Computed values

compound & symmetry & case & functional & electron affinity [eV] \\
\hline
(001)-oriented Ba₂NiF₆ surface & I4/mmm, #139 & a half layer of Ba termination above 2 F, from the bulk band edges & r2SCAN+U & -1.1 \\